formula  space group  case  theory  D(E) averaged from about 0.4 eV below to about 0.4 eV above E_F [states/eV per atom]
La5Ag2Zn intermetallic  I4/mcm  v_Zn^0 defect, supercell size: 32 atoms  r²SCAN+SOC  1.117
Mo3NbSe6Te2  P3m1  v_Mo^0 defect (site 2 of 3), supercell size: 36 atoms  vdW-DF-cx  0.446
Ba2IrO4 (barium iridium oxide)  I4/mmm  S_O defect (next to 1 Ir), 1 out of 20  DFT-HSE06  0.278
MgLa4Zn intermetallic  P4/mmm  Mg_Zn^0 defect, supercell size: 24 atoms  DFT-r2SCAN  1.145
Zr6FeGa2 intermetallic  P-62m  N_i^0 defect, supercell size: 27 atoms  DFT-HSE06  0.712
Ti5Ge3N  P63/mcm  -  SG4  0.593
Ti3Co4Cu  R-3m  -  mBEEF  0.745
γ-molybdenum monocarbide  P-6m2  Mg_Mo defect, 1 out of 18  DFT-r2SCAN  0.304